DFT results

Formula & Symmetry & Theory & E_form [eV/atom] & experiment \\
\hline
Cu4PdTb & P-6m2 & r²SCAN & -0.33 & - \\
PdCa3Si3 & C2/m & r²SCAN & -0.69 & - \\
NbTiCrO6 & P42nm & r2SCAN+U & -2.93 & - \\
CdI2-type MgI2 & P-3m1 & HSE06+D3 & -1.22 & formation enthalpy = -359.8 kJ/mol (298 K) \\
ThBa2Se4 & Pbam & r2SCAN+rVV10 & -2.26 & - \\
Sc3Ni2Al4 & P-6 & r²SCAN & -0.63 & - \\
TaNb2Au & Cmmm & LDA & -0.12 & - \\
Al2SeO6 & P42/mnm & HSE06 & -1.95 & - \\